Calculated properties

[HSE06] C18H8S6 (space group P21/c): calculated minimum direct energy gap = 2.22 eV, calculated Eg (with SOC) = 2.21 eV
[r2SCAN] FeVB3 (space group Cmcm, No. 63): optical absorption per unit volume of a small spherical particle in water between 400 and 700 nm = 13 μm²/μm³, optical absorption per unit volume of a small spherical particle in water between 700 and 1350 nm = 4.4 μm²/μm³